Simulation summary

HSE gives Ti on Be's site in wurtzite BeO in P63mc (remark: less sure for a partly filled d or f shell; the host's gap may be too narrow; this method missed its lab check) an ε(+2/+1) − E_v of 3.27 eV, an E_c − ε(+2/+1) of 6.29 eV, an ε(+1/0) − E_v of 5.41 eV, an E_c − ε(+1/0) of 4.16 eV, an ε(0/-1) − E_v of 8.24 eV and an E_c − ε(0/-1) of 1.32 eV.